Simulation summary

formula & symmetry & system & observed & theory & remark & magnetization M [Bohr magnetons per atom] \\
\hline
Ag2TiInO4 & C2/m & on the lattice of Ag2CrInO4 & - & N12 & - & 0.00 \\
CaCuMnGe$_2$ & #119 & - & - & mBEEF & - & 0.79 \\
CdI2-type VI$_2$ & #164 & +3% uniaxial deformation along [1$\bar{1}$00], cell otherwise fixed & - & r²SCAN+D3(BJ) & - & 1.00 \\
La$_2$CrMoO$_8$ & #5 & +1% axial strain in the [001] direction & - & TM & - & 0.17 \\
RuAg4 & R-3m & - & - & r²SCAN+rVV10 & - & 0.27 \\
CrGaV$_2$O$_8$ & #12 & - & - & WC & - & 0.25 \\
IrPt5Ni3 & P31m & - & - & HSE06 & - & 0.69 \\
Mg3NiO4 & Pm-3m & +3% uniaxial strain along [110] & - & r²SCAN+rVV10 & - & 0.00 \\
Co$_2$In$_3$ & #164 & - & - & PBEsol & - & 0.13 \\
Ce$_2$O$_2$Te & #164 & - & - & TASK & - & 0.40 \\
Ti3Cu4 & I4/mmm & +2% biaxial strain in the (001) plane & - & r2SCAN & - & 0.06 \\
Mn$_2$NiGe & #123 & - & - & HSE06 & - & 2.28 \\
Nb$_3$CoMo$_4$ & #123 & - & - & optB86b-vdW & - & 0.18 \\
ZnMn$_4$S$_2$Te$_3$ & #160 & - & - & HSE06 & - & 2.00 \\
MnSn$_2$ & #140 & - & - & WC & - & 0.83 \\
Co$_2$TiAl & #123 & - & Co2TiAl (Heusler): saturation moment per atom = 0.185 μB & LAK & doubtful & 0.25 \\
Mn$_2$Al$_3$ & #139 & - & - & N12 & - & 0.52 \\
MnCoP$_4$ & #10 & - & - & PBEsol+SOC & - & 0.12 \\
BaMn$_2$Sb$_2$ & #139 & +3% axial strain in the [100] direction & - & LDA & not the ground state & 1.34 \\
BeMn3Se4 & R3m & - & - & HSE06 & not the ground state & 1.88 \\
VCo & Pm-3m & on the lattice of VRu & - & PBEsol & - & 0.97 \\
CrNi5 & Cmmm & on the lattice of WNi5 & - & optB86b-vdW & - & 0.28 \\
NiCd$_3$O$_4$ & #47 & - & - & r2SCAN & - & 0.00 \\
CrFeF6 & R-3 & - & - & HISS & not the ground state & 1.00 \\